Sm5Zn (C2/m); r2SCAN (remark: 4f levels left out); calculated bandgap: 0.00 eV
CaZrN2 (R-3m); r2SCAN; κ_L along the highest-κ direction at 300 K (r2SCAN, BTE): 14.72 W/(m·K)
Sc3GaO6 (R-3); r2SCANh; magnetic moment per atom: 0.00 Bohr magnetons per atom
La2MgIn8 (P4/mmm); isotropic Eliashberg theory in r2SCAN; T_c (iso. Eliashberg, r2SCAN, incl. any SOC correction): 1.3 K
Te2SO7 (Pmn21); G₀W₀@r2SCAN; calculated direct–fundamental quasiparticle gap difference (G₀W₀, electron–hole interaction neglected): 0.08 eV
InI2 (Pnna); AMSET without the carriers' screening of phonons (r2SCAN's bands fitted to HSE06's, with spin-orbit coupling); relative contribution of polar optical phonons to hole scattering in the pure crystal at 600 K: 88 %; AMSET peak σS² along the most favorable axis divided by σS² along the least favorable axis at equal p-type doping and 600 K: 4.6; maximum p-type power factor along the best axis at 600 K from AMSET: 0.9 μW/(cm K²); AMSET-predicted p-type electrical conductivity at a carrier density of 10¹⁹ cm⁻³ and T = 600 K: 1 S/cm; μ_h (p = 10¹⁹ cm⁻³, 600 K, AMSET): 0.0 cm² V⁻¹ s⁻¹
1T-ZrTe2; rev-vdW-DF2; crystal density: 6.44 g/cm^3; signed distance to the hull of all other phases (positive above): -52 meV atom⁻¹; density of states at the Fermi level: 0.32 per eV per atom [experiment: density = 6.38 g/cm³]
Sr3GeBr2 (C2/m), temperature: 600, bands: hse06, carriers: holes, doping: 19; derived from AMSET without the carriers' screening of phonons (r2SCAN's bands fitted to HSE06's, with spin-orbit coupling), and from the phonons' Boltzmann equation (r2SCAN); p-type zT_max at 600 K with κ_lat extrapolated from 300 K: 0.457
sulvanite-type Cu3VTe4; Boltzmann equation in r2SCAN+rVV10; ratio of coherence conductivity κ_c to total lattice thermal conductivity κ_L at 300 K (BTE with the r2SCAN functional): 0.74 %; κ_ph anisotropy ratio (max/min, 300 K, r2SCAN-BTE): 1.00; lattice contribution to the thermal conductivity along the least conducting axis at 300 K, calculated by solving the BTE with the r²SCAN functional: 6.79 W/(m·K); mean fractional phonon linewidth at T = 300 K from r²SCAN Boltzmann transport calculations: 0.76 %; isotropic average of the lattice thermal conductivity tensor at 300 K (Boltzmann transport, r2SCAN meta-GGA): 6.79 W/(m·K)
Sn2GeSi (I-42d); HSE06; calculated bandgap: 0.59 eV
ordered ScSe0.25S0.75 (Cmmm); r2SCAN; lowest principal resistivity ρ_min at 300 K (phonon scattering only): 34.10 micro-ohm cm
YV3O9 (P21/m), (100) surface; r2SCAN; surface energy per unit area: 0.49 J/m²